Simulation summary

the reaction Ti(N(CH3)2)2Cl2* → Ti(CH3NCH2)(N(CH3)2)Cl2* + H* on Al-terminated γ-TiAl(110) was studied in optB88-vdW//rev-vdW-DF2 (remark: this method puts whole depositions too far uphill), where its reaction energy relative to isolated adsorbed species, without coadsorbate interactions equals 0.06 eV.
SiF₄(ads) → SiF₃(ads) + F(ads) on Si-terminated TaSi₂(10-12) was studied in RPBE//rev-vdW-DF2 (remark: not checked against measurements), where its reaction energy relative to isolated adsorbed species, without coadsorbate interactions equals -0.08 eV.
the reaction N2H4* → 2 NH2* on Ru(0001) precovered with 9.8 NH per nm² (1.02 nm² cell) was studied in rev-vdW-DF2 (remark: not checked against measurements; the layer rearranges into a higher form than its reference, and a lower one may exist), where its reaction energy relative to isolated adsorbed species, without coadsorbate interactions equals -1.07 eV.
The etch step *RhF + *F → RhF2(g) (the Rh is an adatom, and takes F from the terrace) on Rh(111) bearing 1.0 terrace F per nm² (0.99 nm² surface cell) was studied in rev-vdW-DF2//r2SCAN+rVV10 (remark: not checked against measurements; its electronic state is in doubt; r2SCAN+rVV10's magnetism here may be an artefact), where its reaction energy excluding product desorption equals -0.24 eV.
Within RPBE//rev-vdW-DF2, the splitting of adsorbed CH₂C(C)N into adsorbed CH₂CC and one nitrogen adatom on the silicon-terminated (10-11) plane of hexagonal MoSi₂ (remark: not checked against measurements) is found to have a reaction energy relative to isolated adsorbed species, without coadsorbate interactions of 0.59 eV.
The reaction O-H* + SiMe2(nOct)(NMe2) → O-SiMe2(nOct)* + HNMe2 (SiMe2(nOct)(NMe2) = (dimethylamino)dimethyl(octyl)silane) on amorphous SiO2 with 4.1 OH per nm² (2.90 nm² cell) was studied in ωB97M-V//r2SCAN+rVV10 (remark: not checked against measurements; one patch of a glass that a learned potential made; the slab has a lower form), where its ΔE_r for non-interacting reactants going to non-interacting products equals -1.14 eV and its annealed-surface reaction energy, separated reactants to separated products equals -1.27 eV.
The reaction AsH2* + H* → AsH* + H2(g) (elimination from an adsorbed fragment; the group's H leaves with the other site's H) at two bonded surface atoms (Si-AsH2 and Si-H) on (110)-oriented Si with an otherwise H-saturated surface (1.25 nm² supercell) was studied in RPBE//r2SCAN+rVV10 (remark: not checked against measurements), where its reaction energy (to the separated products, at the best site found) equals 1.10 eV.
Within r2SCAN+rVV10//rev-vdW-DF2, the surface reaction Co(CO)₄(ad) → Co(CO)₃(ad) + CO(ad) on Si-terminated CoSi₂(111) after deposition of 16.1 Si atoms/nm² (surface cell area 1.12 nm²) (remark: this method puts whole depositions too far uphill) is found to have a reaction energy relative to isolated adsorbed species, without coadsorbate interactions of 0.54 eV.
the reaction MoOCl4* + SiH3* → MoOCl3* + SiH3Cl* on Si-terminated Mo3Si(110) was studied in optB88-vdW//rev-vdW-DF2 (remark: this method puts whole depositions too far uphill), where its reaction energy relative to isolated adsorbed species, without coadsorbate interactions equals -0.52 eV.
Within optB88-vdW//r2SCAN+rVV10, the reaction O-H* + Hf(NMe2)4 → O-Hf(NMe2)3* + HNMe2 (with further changes of bonds; Hf(NMe2)4 = tetrakis(dimethylamido)hafnium) on O-covered TiN(111) (1 ML O in the sites the next N layer would occupy), 1/3 of the O carrying H (0.93 nm² supercell) (remark: not checked against measurements; other bonds change too; the gaseous product is hardly bound there) is found to have a reaction energy from the separated reactants to the adsorbed products of -3.14 eV.
the loss of one H atom from adsorbed CH₃CO to the Ir(211) surface, leaving CH₂CO* and H* was studied in r2SCAN+rVV10//rev-vdW-DF2 (remark: not checked against measurements), where its reaction energy relative to isolated adsorbed species, without coadsorbate interactions equals 0.00 eV.
Within optB88-vdW//rev-vdW-DF2, the reaction TaNBr* → TaN* + Br* on N-terminated ε-TaN(10-11) (remark: this method puts whole depositions too far uphill) is found to have a reaction energy relative to isolated adsorbed species, without coadsorbate interactions of -0.01 eV.
Within RPBE//rev-vdW-DF2, the dissociation of an adsorbed C6 chain into CCCC* and C2* on the Co/Si-terminated CoSi(100) surface (chain-C6: a chain of bare carbon atoms) (remark: not checked against measurements) is found to have a reaction energy relative to isolated adsorbed species, without coadsorbate interactions of 0.77 eV.
the loss of one O atom from adsorbed CH₂C(O)CH₂O to the Cu(111) surface, leaving CH₂C(CH₂)O* and O* was studied in optB88-vdW//rev-vdW-DF2 (remark: not checked against measurements), where its reaction energy relative to isolated adsorbed species, without coadsorbate interactions equals 0.29 eV.
HCHO(ads) → CH₂(ads) + O(ads) on Si-terminated NbSi₂(10-12) was studied in optB88-vdW//rev-vdW-DF2 (remark: not checked against measurements; the surface itself rearranges), where its reaction energy relative to isolated adsorbed species, without coadsorbate interactions equals -1.44 eV.
the reaction Mo((CH3)3CN)2* + O* → Mo(CH3C(CH2)(CH3)N)((CH3)3CN)* + OH* on Mo(111) was studied in RPBE//rev-vdW-DF2 (remark: this method puts whole depositions too far uphill), where its reaction energy relative to isolated adsorbed species, without coadsorbate interactions equals 0.36 eV.
Within optB88-vdW//r2SCAN+rVV10, the reaction Hf(NMe2)4 → Hf(NMe2)3* + NMe2* (Hf(NMe2)4 = tetrakis(dimethylamido)hafnium) at a full inhibitor layer of isopropanol (bound by iPrOH → C3H7O* + ½ H2; 4.0 per nm²) on clean (110) surface of tungsten (1.48 nm² supercell) (remark: not checked against measurements) is found to have a reaction energy from the separated reactants to the adsorbed products of 1.45 eV.
The reaction Hf(NMe2)4 → HfC8H24N4(H)* (in which the surface's O-H bond parts, with what it took from the surface in brackets; Hf(NMe2)4 = tetrakis(dimethylamido)hafnium) at a full inhibitor layer of butanethiol (bound by BuSH + OH* → C4H9S* + H2O; 3.3 per nm²), less one molecule per cell, on amorphous HfO₂ surface bearing 6.7 OH groups per nm² (1.19 nm² supercell) was studied in r2SCAN+rVV10 (remark: not checked against measurements; one patch of a glass that a learned potential made), where its reaction energy from the separated reactants to the adsorbed products equals -2.04 eV.
Within r2SCAN+rVV10//rev-vdW-DF2, the decomposition of adsorbed SiHCl₂ to adsorbed SiHCl and adsorbed Cl on silicon-terminated HfSi(210) (indexed with b < c < a) (remark: not checked against measurements) is found to have a reaction energy relative to isolated adsorbed species, without coadsorbate interactions of -0.34 eV.
Within rev-vdW-DF2, the reaction Ni(cyclo[CCHCHCHCH])* → Ni* + cyclo[CCHCHCHCH]* on Si-terminated NiSi2(111) (remark: this method puts whole depositions too far uphill) is found to have a reaction energy relative to isolated adsorbed species, without coadsorbate interactions of 0.24 eV.
Within HSE06-D3(BJ)//r2SCAN+rVV10, the reaction Ru(C6H6)(chd) → Ru(C6H6)* + chd (Ru(C6H6)(chd) = (benzene)(1,3-cyclohexadiene)ruthenium) at a full inhibitor layer of acetic acid (bound by AcOH + NH2* → C2H3O2* + NH3; 4.3 per nm²), less one molecule per cell, on amorphous Si3N4 with 4.3 NH2 and 4.3 NH per nm² (1.16 nm² cell) (remark: not checked against measurements; its edge-sharing tetrahedra may be unusually reactive; one patch of a glass that a learned potential made; the slab has a lower form) is found to have a ΔE_r for non-interacting reactants going to non-interacting products of 1.85 eV.
the reaction Ni(CH₃N(CH₃)CH₂C(CH₃)O)* → Ni* + CH₃N(CH₃)CH₂C(CH₃)O* on Al/Ni-terminated NiAl(110) was studied in optB88-vdW//rev-vdW-DF2 (remark: this method puts whole depositions too far uphill), where its reaction energy relative to isolated adsorbed species, without coadsorbate interactions equals 0.29 eV.
Within optB88-vdW//r2SCAN+rVV10, the reaction Hf(OtBu)4 → Hf(OtBu)3* + OtBu* (Hf(OtBu)4 = tetrakis(tert-butoxo)hafnium) on clean (111) surface of platinum (1.67 nm² supercell) (remark: not checked against measurements; its electronic state is in doubt) is found to have a reaction energy from the separated reactants to the adsorbed products of -2.24 eV.
The reaction SiH2Cl* + H* → SiH2* + HCl(g) (elimination from an adsorbed fragment; the group's Cl leaves with the other site's H, and its Si atom bonds to that site) at two neighbouring atoms of a step's edge (Si-SiH2Cl and Si-H) on otherwise H-covered 4H-SiC(000-1) with bilayer steps (2.62 nm² cell) was studied in HSE06-D3(BJ)//r2SCAN+rVV10 (remark: not checked against measurements), where its energy of reaction to the separated products equals 2.40 eV, its surface reaction energy excluding product desorption equals 2.09 eV and its desorption energy of the gaseous product equals 0.31 eV.